Within HSE06, tetragonal WTi₃C₄ (tungsten titanium carbide) (space group I4/mmm) is found to have a calculated E_gap of 0.00 eV.

Within PBEsol, tetragonal Hf₄CuAg₃Ge₈ (hafnium copper silver germanide) (space group I-42m) is found to have a calculated E_gap of 0.00 eV.

Within optB88-vdW, a (1 0 0) slab of monoclinic Zr₅Ru intermetallic (space group C2/m) (d_slab = 15.4 Å) is found to have a calculated E_gap of 0.00 eV.

scheelite-type barium tungsten oxide was studied in LDA, where its calculated E_gap equals 4.58 eV.